We ran LDA against the same mixture relaxed again on C49 hafnium disilicide (Cmcm) (compare: mixture) and found that its LDA energy relative to the mixture of competing phases is -66 meV per atom.